Calculated properties

SnZrS₂Te₂ [Cm]
functional: r2SCAN+D3(BJ)
mean distance between the tin site and the 3 closest atoms: 2.665 angstrom

SrSnS₂ [Pm]
functional: PBEsol
mean distance between the tin site and the 3 closest atoms: 2.729 angstrom